Simulation summary

## O-deficient site (V_O) with 2 H added, close to the a-HfO2/a-InGa3Zn2O8 interface, 0.7 Å deep in a-InGa3Zn2O8, measured from interface 1
TASK results
remark: one site in one model; one charge is only metastable; the passivant doesn't stay bonded at the defect; includes a wider rearrangement of the stack; the same calculation in HSE06 missed its lab check
+4/+3 CTL referenced to the VBM of amorphous InGa3Zn2O8: 3.98 eV